Simulation summary

C22H15I2O6P (P1) by MGGAC -> mean electron mass 4.08 m_e
Ta7Ni (Im-3m), (110) in-plane biaxial strain of +0.75% by r2SCAN meta-GGA -> calculated band gap 0.00 eV
Sc6TeO12 (R-3), at 12 GPa by PBE0 -> onset of strong absorption (10 per μm) 7.289 eV, reflectance at 589 nm 10.43 %, refractive index at 589 nm 1.954, extinction coefficient at 589 nm 0.000, refractive index at 193 nm 2.352, extinction coefficient at 193 nm 0.001
FrTlMnF5 (Pmmm) by r2SCAN meta-GGA -> energy of formation -2.72 eV/atom
Ta2MoO6 (P-31m) by WC -> net moment 0.30 μB/atom
YScGaN3 (Imm2), under 7.5 GPa pressure by r2SCAN meta-GGA -> lattice constant a 3.174 Å, lattice constant b 4.629 Å, lattice constant c 9.446 Å, density 5.878 g/cm³, mean distance to the nearest neighbour 2.179 Å, shortest distance from Ga to its first shell of neighbours 2.109 Å
Co2NiIr2Al5 (P-1), C2/m-type ordering by MACE-MPA-0 (machine-learned potential) -> energy relative to the Cm order 2.122 meV/atom
HfMnRhFe (P-42m) by DFT (PBEsol) -> volume 14.1 Å³/atom
LaWO4 (C2/c), -1% biaxial strain in the (010) plane by r2SCAN meta-GGA -> longest distance from O to its first shell of neighbours 2.212 Å, strain normal to the (010) plane 1.126 %
MgVF6 (Fm-3m) by DFT (PBEsol) -> density of states within about 0.2 eV of the Fermi level 0.891 states/eV per atom, spin polarisation near the Fermi level 100 %, largest spin moment on one atom 0.963 μB
TiCoFe4 (F-43m) by r2SCAN meta-GGA (remark: doubtful) -> energy of formation -0.03 eV/atom
Mg2La2Sb2N (I4/mmm) by MACE-MPA-0 (machine-learned potential) -> elastic constant C44 32.13 GPa, Poisson's ratio (Hill average) 0.249, longitudinal speed of sound in a polycrystal 4.452 km/s, transverse speed of sound in a polycrystal 2.574 km/s, elastic Debye temperature 292.9 K